| compound | symmetry | case | functional | remark | result |
|---|---|---|---|---|---|
| Co2FeSi | Fm-3m | Pt substituting for Co, 1 in 16 | MGGAC | - | density of states N(E) averaged over approximately EF ± 0.4 eV 0.385 states/eV per atom; spin polarisation near the Fermi level -28.51 %; total spin magnetic moment of the cell 48.78 Bohr magnetons; largest single-site spin moment (m_max) 3.203 Bohr magnetons |
| InAl5P4Sb2 | P3m1 | - | r²SCAN | - | density of states N(E) averaged over approximately EF ± 0.4 eV 0.082 states/eV per atom |
| Ti4Co7Ge6 | Im-3m | Ni_Ti center, doped with 12.5% nickel | HISS | - | density of states N(E) averaged over approximately EF ± 0.4 eV 0.214 states/eV per atom |
| CuSn2 | Fm-3m | - | HSE06 | doubtful | density of states N(E) averaged over approximately EF ± 0.4 eV 0.469 states/eV per atom |
| YFeC | P42/mmc | La substituting for Y, 1 in 8 | PBEsol | - | density of states N(E) averaged over approximately EF ± 0.4 eV 0.772 states/eV per atom; spin polarisation near the Fermi level -34.25 %; total spin magnetic moment of the cell 8.874 Bohr magnetons; largest single-site spin moment (m_max) 1.192 Bohr magnetons |
| La2Ir2Cu | C2/m | Ba_La center, on 1 of 12 sublattice sites | rMS-RPBEl | - | density of states N(E) averaged over approximately EF ± 0.4 eV 0.571 states/eV per atom |
| FeCoSi | Pnma | Ga_Si center, doped with 25% gallium | PBEsol | - | density of states N(E) averaged over approximately EF ± 0.4 eV 1.020 states/eV per atom; spin polarisation near the Fermi level -36.27 %; total spin magnetic moment of the cell 9.66 Bohr magnetons; largest single-site spin moment (m_max) 2.211 Bohr magnetons |
| Zr4Nb2C3N3 | C2/m | Bi_Zr center, on 1 of 12 sublattice sites | HSE03 | - | density of states N(E) averaged over approximately EF ± 0.4 eV 0.237 states/eV per atom |
| Zr6BI12 | R-3 | B_i^0 center, simulation box of 38 atoms | LDA | - | density of states N(E) averaged over approximately EF ± 0.4 eV 0.338 states/eV per atom |
| FeAl2 | Fd-3m | Sn_Al center (14-fold site), on 1 of 16 sublattice sites | HISS | - | density of states N(E) averaged over approximately EF ± 0.4 eV 0.232 states/eV per atom; spin polarisation near the Fermi level 36.86 %; total spin magnetic moment of the cell 15.07 Bohr magnetons; largest single-site spin moment (m_max) 2.392 Bohr magnetons |
| TiCoNi6 | P4/mmm | - | HSE06 | - | density of states N(E) averaged over approximately EF ± 0.4 eV 0.287 states/eV per atom; spin polarisation near the Fermi level -43.91 %; largest single-site spin moment (m_max) 2.307 Bohr magnetons |
| Ti5Se8 | C2/m | v_Se^0 center (site 1 of 3), simulation box of 26 atoms | r²SCAN | - | density of states N(E) averaged over approximately EF ± 0.4 eV 0.755 states/eV per atom |
| TiNb3C2N2 | I4/mmm | v_Nb^0 center (next to 4 C and 2 N), simulation box of 32 atoms | PBEsol | - | density of states N(E) averaged over approximately EF ± 0.4 eV 0.340 states/eV per atom |
| MgGa5 | C2/m | Mg_Ga^0 center (site 1 of 3), simulation box of 36 atoms | HISS | - | density of states N(E) averaged over approximately EF ± 0.4 eV 0.313 states/eV per atom |
| TaTi2Nb12 | I4/m | - | HSE06 | - | density of states N(E) averaged over approximately EF ± 0.4 eV 1.159 states/eV per atom; energy relative to the composition-weighted average of TiNb4 and TaNb4 in their I4/m forms 0.406 meV atom⁻¹ |
| La2NiCuSi4 | Amm2 | Si_Ni^0 center, simulation box of 32 atoms | HISS | - | density of states N(E) averaged over approximately EF ± 0.4 eV 0.208 states/eV per atom |
| Zr4InTe8 | R-3m | neutral C interstitial, 26-atom cell | optB88-vdW | - | density of states N(E) averaged over approximately EF ± 0.4 eV 0.323 states/eV per atom |
| MgScRhIn3 | Pmma | Ta_Sc center, on 1 of 4 sublattice sites | HISS | - | density of states N(E) averaged over approximately EF ± 0.4 eV 0.245 states/eV per atom |
| In3AlGa2N5As | Cm | - | mBEEF | - | density of states N(E) averaged over approximately EF ± 0.4 eV 0.073 states/eV per atom |
| Ta2AlC | R3m | H_i^0 center, simulation box of 28 atoms | r2SCAN+SOC | - | density of states N(E) averaged over approximately EF ± 0.4 eV 0.297 states/eV per atom |
| Ti3TaCo8 | P-4m2 | Fe_Co center (site 1 of 2), doped with 6.25% iron | PBEsol | - | density of states N(E) averaged over approximately EF ± 0.4 eV 1.389 states/eV per atom; spin polarisation near the Fermi level -6.68 %; largest single-site spin moment (m_max) 1.131 Bohr magnetons |
| TaMnNi14 | P4/mmm | v_Ni^0 center (site 2 of 5), simulation box of 32 atoms | r²SCAN | - | density of states N(E) averaged over approximately EF ± 0.4 eV 0.939 states/eV per atom; spin polarisation near the Fermi level -53.32 %; total spin magnetic moment of the cell 20.37 Bohr magnetons; largest single-site spin moment (m_max) 3.607 Bohr magnetons |
| Ba2IrGaN | P4/mmm | - | HSE06 | - | density of states N(E) averaged over approximately EF ± 0.4 eV 0.504 states/eV per atom |
| MgZr2Sn | I4/mmm | Zr_Mg^0 center, simulation box of 36 atoms | r2SCAN+SOC | - | density of states N(E) averaged over approximately EF ± 0.4 eV 0.633 states/eV per atom |